Computed values

When WRu₂Ga in P4/mmm, tetragonal is calculated with HSE06, the calculated band gap is 0.00 eV.
We ran r2SCAN on LaNiIn₂Si in Imm2, orthorhombic and found that its energy of formation is -0.42 eV/atom.
We ran r2SCAN on Sc₆Zn₂HgAl₃ in Cmmm, orthorhombic and found that its volume is 19.4 Å³/atom.
We ran PBEsol on BaPdAgIn in R3m, rhombohedral and found that its phonon-limited resistivity at 300 K is 20.7 μΩ cm.
When Cd4S3Te in Pmn21 is calculated with PBEsol+D3(BJ), the calculated band gap is 1.12 eV.
We ran HSE06 on RbK₂TeF in P4/mmm, tetragonal and found that its energy of formation is -1.80 eV/atom.
When Ba2SrS3 in Immm is calculated with HSE06 (remark: doubtful), the mean electron mass is 0.42 m_e.
We ran r2SCAN on Ag4Se3 in I41/amd (remark: without LO-TO splitting) and found that its top optical phonon is 248 cm-1.